DFT results

HSE06 predicts that CoI3 (cobalt iodide) (R-3) has a calculated VBM–CBM gap of 1.67 eV. LDA gives Cs4IrS2O2 (P-1) a calculated VBM–CBM gap of 0.00 eV. BEEF-vdW gives C11b HfPd2 a calculated VBM–CBM gap of 0.00 eV. HSE12s predicts that a (110)-oriented surface of BaMgGe (barium magnesium germanide) (P2_13) (5.1 Å thin film) has a calculated VBM–CBM gap of 0.67 eV. r2SCAN gives the Li2InSbSe4 (100) surface (I-4m2) (5.6 Å thin film) a calculated VBM–CBM gap of 0.96 eV. v2-sregTM predicts that intermetallic Pt2PdSn6 (P-3m1) has a calculated VBM–CBM gap of 0.00 eV. HSE06 predicts that a (101)-oriented surface of SrMnSb2 (strontium manganese antimonide) (P4/nmm) (4.1 Å thin film) (remark: not the ground state) has a calculated VBM–CBM gap of 0.00 eV. r2SCAN+SOC predicts that In2BSb3 (I-4m2) has a calculated VBM–CBM gap of 0.00 eV. r2SCAN gives the (11-20) surface of CsKCd2P2 (P-3m1) (6.6 Å film) a calculated VBM–CBM gap of 0.88 eV. r2SCAN gives the (100) surface of Hf6FeNi (I4/mmm) (8.9 Å film) a calculated VBM–CBM gap of 0.00 eV. r2SCAN gives the intermetallic LaPtPdIn (11-20) surface (R3m) (6.9 Å thin film) a calculated VBM–CBM gap of 0.00 eV. LDA predicts that the (11-20) surface of SrPbSe2 (R-3m) (6.5 Å film) has a calculated VBM–CBM gap of 0.36 eV. AM05 predicts that Zn6SnO8 (zinc tin oxide) (Fm-3m) has a calculated VBM–CBM gap of 1.19 eV. HISS predicts that Mg2HfPb (P4/mmm) has a calculated VBM–CBM gap of 0.00 eV. HSE03 gives SrCa2Te3 (strontium calcium telluride) (Immm) a calculated VBM–CBM gap of 2.17 eV. HSE06 gives a (010)-oriented surface of NbCuTe2 (niobium copper telluride) (P2_1/m) (7.5 Å thin film) a calculated VBM–CBM gap of 0.90 eV.